1. TaNbMoAl9 [Fmm2], Fe substituting for Al (next to 8 Al, 2 Nb and 2 Ta), 1 in 27: HSE06 energy of substitution 0.05 eV
2. Ti3VSi8 [C2, monoclinic], Bi substitutional on Si (site 5 of 6), 1 out of 24: r²SCAN+SOC energy of substitution 3.43 eV